Calculated properties

## a Ga dangling bond (backed by three N) near the interface of Si3N4 on the polar faces of Al0.25Ga0.75N, 0.6 Å into the Al0.25Ga0.75N from interface 1, the metal face, (0001), of Al0.25Ga0.75N against Si3N4, total charge 0, reaction: Ga• + H2 → Ga-H + H
HISS results
remark: one path at one site in one model; the released atom ends up bonded, not free; an end point may not be fully relaxed; more than one step, with one saddle converged; not checked against measurements
relative energy of the transition state (zero: separated neutral dangling bond and H$_{2}$ gas molecule): 1.17 eV

## Langmuir–Hinshelwood step cyclo[C(CC)CHCHCCHCH](a) + O(a) → cyclo[C(CC)CCHCCHCH](a) + OH(a) over Ru(10$\bar{1}$1)
harmonic transition-state theory on RPBE//rev-vdW-DF2 results
log₁₀(k$_{1}$/s⁻¹), forward step, per site with θ = 1 for each adsorbed reactant, T = 200 °C: -6.0
log₁₀(k$_{1}$/s⁻¹), forward step, per site with θ = 1 for each adsorbed reactant, T = 300 °C: -2.6
log₁₀(k$_{1}$/s⁻¹), forward step, per site with θ = 1 for each adsorbed reactant, T = 400 °C: -0.3
log10 of the reverse rate constant in s⁻¹ at 300 °C, per site at unit coverages: 3.6

## the reaction cyclo[C(CH2CH3)(O)CHCHCHCHCH]* → CH3CH2C(O)CHCHCHCHCH* on Mo(110)
optB88-vdW//rev-vdW-DF2 results
remark: the same calculation in rev-vdW-DF2 missed its lab check
forward barrier E$_{a}$,fwd, referenced to the adsorbed reactant: 0.50 eV

## a free-standing (010) film of 8 cation layers cut from polar orthorhombic (Pca21) Hf0.5Zr0.5O2, polar axis c, Hf and Zr in alternate planes, with 2 × (O replaced by 2 F) on each face per 27 Å² cell
r2SCAN+rVV10 results
remark: not checked against measurements
bond length averaged over cation layer 1 as counted from each of the two surfaces: 2.103 Å
bond length averaged over cation layer 2 as counted from each of the two surfaces: 2.137 Å
bond length averaged over cation layer 3 as counted from each of the two surfaces: 2.135 Å
bond length averaged over cation layer 4 as counted from each of the two surfaces: 2.137 Å

## dissociative electron attachment to gas-phase LaCl$_{3}$(NH$_{3}$) yielding Cl⁻ and LaCl$_{2}$(NH$_{3}$)
ωB97M-V//ωB97X-D3(BJ) results
remark: not checked against measurements
0 K thermochemical limit for the reaction: 2.08 eV

## the gas-phase reaction H2O + cyclo[CH2SiH2CH2SiH2] → CH3SiH2CH2SiH2OH, second reactant: a molecular model of a carbosilane ring of two Si; surface modeled: a low-k organosilicate
r2SCAN-D4//ωB97X-D3(BJ) results
remark: not checked against measurements
enthalpy of activation at 298 K (singlet pathway, from separated reactants): 115.5 kJ/mol

## gaseous Mo(NtBu)Me2, name: (tert-butylimido)dimethylmolybdenum
B2GP-PLYP-D3(BJ)//ωB97X-D3(BJ) results
remark: not checked against measurements
adiabatic ionization energy (AIE): 6.10 eV
E(neutral) − E(anion) with both at the neutral equilibrium geometry: 0.76 eV

## gaseous WBr2, name: tungsten dibromide
r2SCAN-D4//ωB97X-D3(BJ) results
remark: not checked against measurements; a ground state's spin is unsure
adiabatic electron affinity: 2.00 eV
vertical electron detachment energy of the anion: 2.21 eV

## surface step RuCl(CO)$_{3}$(ads) → Ru(CO)$_{3}$(ads) + Cl(ads) on CsCl-structured RuSi(110) with mixed Ru/Si termination
harmonic transition-state theory on optB88-vdW//rev-vdW-DF2 results
remark: the same calculation in rev-vdW-DF2 missed its lab check on barriers
log10(k$_{1}$/s⁻¹), forward step, T = 200 °C: 7.3
log10(k$_{1}$/s⁻¹), forward step, T = 300 °C: 8.4
log10(k$_{1}$/s⁻¹), forward step, T = 400 °C: 9.2
log10 of the reverse rate constant in s⁻¹ at 300 °C, per site at unit coverages: 8.3

## aluminium arsenide (AlAs) in F$\bar{4}$3m, fully relaxed (111)[11$\bar{2}$] shear deformation
RPBE results
Cauchy shear stress at 42% shear strain: 5.50 GPa
Cauchy shear stress at 45.5% shear strain: 5.22 GPa

## the gas-phase dissociative electron attachment e⁻ + SiMe2(OMe)2 → SiMe2(OMe) + OCH3⁻
B2GP-PLYP-D3(BJ)//ωB97X-D3(BJ) results
remark: not checked against measurements
0 K thermochemical limit for the reaction: 3.68 eV

## wurtzite aluminium nitride, complex formed by a substitutional boron impurity at the aluminum site and a vacancy on the aluminum sublattice, charge -2, spin 1/2, about C1 symmetry, nucleus: Al with 4 N at 1.88 to 1.90 Å, 4.65 Å from the atom with the most spin
hybrid DFT (HSE06) results
²⁷Al nuclear quadrupole coupling constant (NQCC): 2.15 MHz
asymmetry parameter η: 0.03
Voronoi atomic spin population ρ: 0.003 electrons
PAW-sphere p spin population of the atom: 0.001 electrons

## surface reaction CHCHCCHC_ads → CHCCHC_ads + CH_ads over Ni(111)
harmonic transition-state theory on r2SCAN+rVV10//rev-vdW-DF2 results
remark: the same calculation in rev-vdW-DF2 missed its lab check on barriers; the barrier may be too low, as DFT didn't follow the whole path
log10(k$_{1}$/s⁻¹), forward step, T = 200 °C: -0.7
log10(k$_{1}$/s⁻¹), forward step, T = 300 °C: 1.7
log10(k$_{1}$/s⁻¹), forward step, T = 400 °C: 3.4
log10 of the reverse rate constant in s⁻¹ at 300 °C, per site at unit coverages: 4.2

## the aqueous equilibrium [Fe(C5H7O2)(H2O)4]²⁺ ⇌ [Fe(C5H7O2)(OH)(H2O)3]⁺ + H⁺, ligand, in any protonation state: acetylacetonate
PBE0-D3(BJ)/SMD//B3LYP-D4 with no outer waters and a literature proton hydration energy results
remark: the same calculation in ωB97M-V/SMD missed its lab check; the method's mean absolute error on like measurements is 4.1 log units
acid dissociation exponent at 25 °C: 0.6

## hydroxylated α-Al2O3(0001), with 15.3 bridging OH per nm², C atom (in C13H17HfO; bonded to H and 2 C; one of 3 alike) of the adsorbed product of the step O-H* + Hf(MeCp)2Me(OMe) → O-Hf(MeCp)2(OMe)* + CH4, coverage 0.73 per nm²
r2SCAN+rVV10 results
remark: the product may have lower forms
r(C-H): 1.08 Å
min. C-C bond distance: 1.38 Å
largest bond length d(C–C): 1.42 Å
height z (z = 0 at the top heavy atom of the adsorbate-free surface): 4.0 Å

## a free-standing (0001) film of 2 cation layers cut from wurtzite (P63mc) GaN, 2×2 cell, with 1 × (N³⁻ added on the positive face and N³⁻ taken off on the negative face) per 35 Å² cell, faces named by its polarization as cut
r2SCAN+rVV10 results
remark: not checked against measurements; the film left that phase as it relaxed, and what it became depends on the search; the phase may yet survive in DFT; the k-mesh can miss a band edge
ionization energy at the positive polar face: 5.27 eV
IE of the P⁻ face: 5.70 eV
depth of the conduction band minimum below the vacuum level of the positive polar face: 3.36 eV
EA of the negatively polarized surface: 3.79 eV
calculated band gap (counting any surface states): 1.91 eV

## unimolecular decomposition of IrS$_{3}$(g) to IrS$_{2}$(g) and S(g)
ωB97M-V//ωB97X-D3(BJ) results
remark: not checked against measurements; spin-contaminated
dissociation energy at 0 K: 3.62 eV

## the sublimation Ga2(mmp)2(Me)4(s) → Ga2(mmp)2(Me)4(g), molecular crystal, space group P21/c, 2 formula units per primitive cell, hypothetical packing copied from the In analogue
rev-vdW-DF2 results
remark: this method missed its lab check on differences between like compounds; this functional's sublimation energies depend on the pseudopotentials
electronic sublimation energy (no vibrational corrections): 118.0 kJ/mol
molar sublimation enthalpy Δ_subH_m(298 K): 113.1 kJ/mol
rigid-molecule static sublimation energy (in-crystal molecular geometry): 122.4 kJ/mol
ΔE$_{intra}$ (crystal conformation → relaxed gas-phase conformation): -4.4 kJ/mol

## amorphous SiO$_{2}$ with 4.1×10¹⁴ OH/cm², reaction O-H* + MoCl5 → O-MoCl4* + HCl at a full inhibitor layer of butyl(dimethylamino)dimethylsilane (bound by SiMe2(nBu)(NMe2) + H* → SiC6H15* + C2H7N; 2.1 per nm²), surface cell area 1.45 nm²
rev-vdW-DF2//r2SCAN+rVV10 results
remark: not checked against measurements; one patch of a glass that a learned potential made; the slab has a lower form
adsorbed-product state energy with respect to the isolated reactants: 0.64 eV
energy of the separated products relative to the separated reactants: 0.37 eV

## amorphous oxide of In and Ga in the atomic ratio 1:1, O atom (bonded to 2 In and 1 Ga; to 3 In and 1 Ga without the defect; 3.13 Å from the defect) at an O vacancy (charge 0; the missing O was bonded to 1 In and 2 Ga; nearest metals Ga at 1.4 Å, Ga at 1.6 Å, In at 2.6 Å, In at 3.8 Å and In at 3.9 Å)
LAK on r2SCAN geometries results
remark: such values missed their lab check; a learned potential made the glass
NQCC C_Q for ¹⁷O: -2.47 MHz

## amorphous indium gallium zinc oxide with an atomic ratio of In:Ga:Zn = 2:1:1, O atom (bonded to 1 In, 1 Ga and 2 Zn; 2.91 Å from the defect) at interstitial H (charge -1; as H on metal; nearest metals Zn at 1.6 Å, In at 2.0 Å, In at 2.4 Å, Zn at 2.8 Å and Ga at 3.7 Å)
DFT (r2SCAN) results
remark: such values missed their lab check; a learned potential made the glass; usually not the lowest form at this charge; includes a lasting rearrangement of the glass; the sign means little, as η is near 1
NQCC C_Q for ¹⁷O: -2.87 MHz
electric field gradient asymmetry parameter: 0.96

## surface reaction SiF* + H* → HF* + Si* on the Si-terminated TaSi$_{2}$(10$\bar{1}$2) surface
r2SCAN+rVV10//rev-vdW-DF2 results
remark: the same calculation in rev-vdW-DF2 missed its lab check
activation energy relative to the separately adsorbed reactants: 2.33 eV

## gaseous HfCl⁻, triplet, anion of: hafnium monochloride
ωB97X-D3(BJ) results
d(Hf–Cl): 2.449 Å

## OH⁻ attack on the H-rich nitride or polysilazane model cluster SiH(NH$_{2}$)$_{2}$-NHSiH$_{3}$ in water with rupture of the Si–N bond, associative pathway, 3 additional explicit waters, etchant concentration 1 mol/L
B3LYP-D4/C-PCM results
remark: this method missed its lab check; ωB97M-V's Si-N barriers are far below those from measured etch rates
free-energy increase ΔG at 25 °C between the two states identified by ωB97M-V as setting the barrier: 70.4 kJ/mol

## initially bare Ge(100), with buckled dimers (p(2×2)), after adsorbing 12.5 F per nm², 1.28 nm² cell
r2SCAN+rVV10 results
remark: a rebuilt layer, which a real surface needn't reach; from a provisional projection
⟨ICOHP⟩ of intact Ge–Ge back bonds, before modification, surface Ge sites taking up 3 added F: -4.96 eV
mean ICOHP per intact Ge–Ge back bond in the modified surface, surface Ge carrying 3 added F: -5.62 eV

## Hf$_{0.5}$Zr$_{0.5}$O$_{2}$ in the tetragonal P42/nmc phase with 6.25% germanium substitution on the cation sublattice, epitaxially strained to the (111) plane of the polar phase at +3% biaxial strain, in its own lowest-energy orientation, single Hf$_{15}$Zr$_{15}$Ge$_{2}$O$_{64}$ SQS
DFT (PBEsol) results
remark: the same calculation in r2SCAN+rVV10 missed its lab check; the tetragonal cell is distorted, and is tetragonal only on average
total energy referenced to the monoclinic film: 17.7 meV per formula unit

## vacuum-separated ZrO$_{2}$ (010) slab containing 6 cation layers and constructed from the monoclinic structure (space group P21/c), lateral cell dimensions optimized, as-cut areas used, no adsorbates
one-shot HSE06 on r2SCAN+rVV10 orbitals and geometries results
remark: this method missed its lab check; the k-mesh can miss a band edge
ionization energy from the bulk VBM averaged over both surfaces: 8.79 eV

## H$_{3}$O⁺-mediated acid hydrolysis of SiH$_{3}$-Cl at the silicon–chlorine bond in aqueous media, associative pathway, 3 additional explicit waters, etchant concentration 1 mol/L
ωB97M-V/SMD//B3LYP-D4 results
remark: this method missed its lab check; probably too high, as the hydronium must stay beside the bond
Gibbs energy change ΔG for forming the prereaction complex from the separated reactants at 25 °C: 33.0 kJ/mol
ΔG of the adduct intermediate with respect to the separate reactants at 25 °C: 50.1 kJ/mol
free-energy change from the separated reactants to the second transition state (Si–Cl bond scission accompanied by hydrogen transfer) at 25 °C: 63.9 kJ/mol
ΔG of the product complex vs. separated reactants (25 °C): 48.4 kJ/mol

## the aqueous cleavage of the Sn-O bond of Sn(OH)3-OSn(OH)3 (a cluster model of SnO2) by water, 3 further explicit waters, in pure water, hydrolysis
PBE0-D3(BJ)/SMD//B3LYP-D4 results
remark: this method missed its lab check; the change with temperature is unreliable; the metal has fewer neighbors than in many solids, so may react far more easily than its film; the metal may hold too few waters; ωB97M-V's barriers on metals are below measured ones; forms with a further bridge, which can be much lower, were left out
log10 of the pseudo-first-order Eyring rate constant per bond in s⁻¹ at 80 °C in pure water: 6.7
log10 of the pseudo-first-order Eyring rate constant per bond in s⁻¹ at 160 °C in pure water: 7.7

## oxidation of the Ge–H bond in the SiGe cluster model GeH(SiH$_{3}$)F–H by H$_{2}$O$_{2}$ in aqueous solution, 3 further explicit waters, etchant at 1 mol/L, a second alternative to the lowest path found, multistep oxidation
ωB97M-V/C-PCM//B3LYP-D4 results
remark: this method missed its lab check; rough, as a constrained structure stands in for a saddle; a closed shell was kept, though an open one is lower; probably too high, as this functional overestimates saddles with a long O-O bond; ωB97M-V's barriers for Ge and SiGe are far above those from measured etch rates
Gibbs free energy barrier at 25 °C (largest rise from the reactants or any preceding minimum): 181.3 kJ/mol

## CrB-type yttrium monosilicide, (100) surface orientation, in-plane transport direction orthogonal to [001], no grain boundaries, purely diffuse surface scattering
r2SCAN + a Boltzmann size-effect model results
remark: not checked against measurements; its bulk resistivity comes from a calculation that missed its lab check
square-wire resistivity at 295 K and 5 nm linewidth: 125 μΩ cm
square-wire resistivity at 295 K and 10 nm linewidth: 79.0 μΩ cm
square-wire resistivity at 295 K and 20 nm linewidth: 56.7 μΩ cm

## clean (111) surface of copper, reaction [C4H9S]* + Ru(tmm)(CO)3 → [C4H9S]Ru(tmm)(CO)2* + CO (Ru(tmm)(CO)3 = tricarbonyl(trimethylenemethane)ruthenium) at a full inhibitor layer of diethyl sulfide (bound by Et2S → C4H9S* + ½ H2; 2.7 per nm²), surface cell area 1.48 nm²
optB88-vdW//r2SCAN+rVV10 results
remark: not checked against measurements; the separated products may be too high
energy of the separated products relative to the separated reactants: 0.65 eV